a bilayer of α-In2Se3-type In2S3 (fourfold side down) on α-In2Se3-type In2S3 (fourfold side up) sliding from AcBbA BcCaB to AcBbA CaAbC stacking, at +4% biaxial strain, sites lettered from the bottom, anions in capitals | r2SCAN+rVV10 (remark: not checked against measurements) | shear domain wall energy γDW from the Frenkel-Kontorova model 0.765 eV/nm | tensile domain-wall energy per unit length in the FK model 1.377 eV/nm | Frenkel–Kontorova soliton width for a tensile wall 5.20 nm
bilayer of H-WSeTe (Te-W-Se from the bottom) on H-WSeTe (Se-W-Te from the bottom) sliding from AbA BcB to AbA CaC stacking, bottom-up stacking notation, uppercase anions | rev-vdW-DF2 (remark: not checked against measurements; sensitive to the choice of valence shells) | shear domain wall energy γDW from the Frenkel-Kontorova model 0.916 eV/nm | tensile domain-wall energy per unit length in the FK model 1.417 eV/nm | Frenkel–Kontorova soliton width for a tensile wall 6.23 nm
a bilayer of H-MoSeTe (Te-Mo-Se from the bottom) on H-MoSeTe (Se-Mo-Te from the bottom) sliding from AbA BcB to AbA CaC stacking, sites lettered from the bottom, anions in capitals | r2SCAN+rVV10 (remark: not checked against measurements) | shear domain wall energy γDW from the Frenkel-Kontorova model 0.795 eV/nm | tensile domain-wall energy per unit length in the FK model 1.272 eV/nm | Frenkel–Kontorova soliton width for a tensile wall 6.67 nm